Simulation summary

Ga$_2$PdPtLa (P4/nmm, no. 129), (100) slab, thickness t = 8.6 Å
functional: DFT-PBEsol
surface energy σ: 1.25 J m-2

ZnPd$_5$ (P$\bar{6}$2m, no. 189), (10$\bar{1}$0) slab, thickness t = 16.3 Å
functional: DFT-HSE06
remark: doubtful: it includes the strain energy of another functional's geometry
surface energy σ: 1.57 J m-2

La$_6$GeSe$_5$ (C2/m, no. 12), (010) slab, thickness t = 12.8 Å
functional: r²SCAN+SOC
remark: doubtful: it includes the strain energy of another functional's geometry
surface energy σ: 0.87 J m-2

Pd3CuZn (Cmcm), (110) surface, 7.9 Å film
functional: vdW-DF-cx
remark: doubtful: it includes the strain energy of another functional's geometry
surface energy σ: 2.02 J m-2

RhCaSi (P4/nmm, no. 129), (100) slab, thickness t = 14.3 Å
functional: HISS
remark: doubtful: it includes the strain energy of another functional's geometry
surface energy σ: 1.19 J m-2

ZrYGe (I4/mmm, no. 139), (100) slab, thickness t = 8.2 Å
functional: DFT-r2SCAN
surface energy σ: 1.53 J m-2

W$_4$Ta$_2$Ti (C2/m, no. 12), (001) slab, thickness t = 21.3 Å
functional: optPBE-vdW
remark: doubtful: it includes the strain energy of another functional's geometry
surface energy σ: 3.41 J m-2

WTa (Fd$\bar{3}$m, no. 227), (311) slab, thickness t = 5.8 Å
functional: EAM (force field)
surface energy σ: 2.80 J m-2

cubic ZrCaF$_6$ (Fm$\bar{3}$m, no. 225), (001) slab, thickness t = 8.5 Å
functional: DFT-r2SCAN
surface energy σ: 0.31 J m-2

ordered Hg$_{0.75}$Zn$_{0.25}$S (Cm, no. 8), (010) slab, thickness t = 6.1 Å
functional: MACE-MPA-0 (machine-learned potential)
surface energy σ: 0.22 J m-2

ordered InP$_{0.5}$As$_{0.5}$ (Pca2$_1$, no. 29), (110) slab, thickness t = 10.3 Å
functional: PET-OMat-S (machine-learned potential)
surface energy σ: 0.55 J m-2

orthorhombic Cu$_2$BaSe$_2$, (001) slab, thickness t = 10.6 Å
functional: PET-OMat-S (machine-learned potential)
surface energy σ: 0.51 J m-2

scheelite HfGeO$_4$, (101) slab, thickness t = 8.8 Å
functional: MACE-MPA-0 (machine-learned potential)
surface energy σ: 1.43 J m-2

ZrNH (F$\bar{4}$3m, no. 216), (110) slab, thickness t = 5.3 Å
functional: DFT-PBEsol
surface energy σ: 1.55 J m-2

AlAuTi (I4mm, no. 107), (100) slab, thickness t = 8.8 Å
functional: DFT-HSE06
remark: doubtful: it includes the strain energy of another functional's geometry
surface energy σ: 1.82 J m-2

CoPdNi2 (P-6m2), (11-20) surface, 3.8 Å film
functional: vdW-DF-C09
remark: doubtful: it includes the strain energy of another functional's geometry
surface energy σ: 2.85 J m-2